Crystal  Symmetry  Method  Remark  Energy relative to the I-42m order with 100% unlike pairs [meV/atom]
BeTl2GeTe4  Fmm2  Hartree-Fock  doubtful: it includes the strain energy of another functional's geometry  40.20
Na2ZnSnSe4  Fmm2  WC  doubtful: it includes the strain energy of another functional's geometry  18.92
K2CdSiTe4  Fmm2  HSE06  -  33.17